With DFT-PBE, we obtain for ordered In0.5Ga0.5P0.5As0.5 (P3m1, No. 156) (+1% biaxial strain in the (0001) plane) an energy relative to the unstrained cell of 1.890 meV/atom and a mean in-plane stress, positive in tension of 1.256 GPa.

With DFT (r2SCAN), we obtain for ordered Cd0.75Zn0.25S0.75Se0.25 (Pm, No. 6) a hole mass (harmonic mean over directions) of 0.407 m_e.